Simulation summary

According to LDA on PBEsol geometries, randomly located carbon interstitial defects (C_i) in CoSi (P2$_{1}$3) (defect-to-lattice-site ratio 6.2:100, initial spin moments aligned parallel) (remark: the interstitials may not be on their most stable site; a cell changed shape, which a film might not allow; not fully relaxed) has a mean size of an atom's magnetic moment of 0.00 μB and a largest size of an atom's magnetic moment of 0.00 μB.
At the DFT (PBEsol) level, a random distribution of vanadium vacancies in V$_{3}$Si (Pm$\bar{3}$n) (defect concentration 8% on the V sublattice, 6.2 per 100 sites overall, FM starting configuration) shows a mean size of an atom's magnetic moment of 0.00 μB and a largest size of an atom's magnetic moment of 0.04 μB.
At the r2SCAN on PBEsol geometries level, amorphous Ni5Al3 (melt-quenched, begun with parallel moments) (remark: this functional tends to overestimate metals' moments; a learned potential made the glass) shows a mean size of an atom's magnetic moment of 0.01 μB and a largest size of an atom's magnetic moment of 0.22 μB.
At the r2SCAN on PBEsol geometries level, a random distribution of silicon vacancies in VSi$_{2}$ (P6$_{2}$22) (defect concentration 5% on the Si sublattice, 3.2 per 100 sites overall, FM starting configuration) (remark: some moments ended antiparallel, which may not be the lowest order; this functional tends to overestimate metals' moments) shows a mean size of an atom's magnetic moment of 0.02 μB and a largest size of an atom's magnetic moment of 0.80 μB.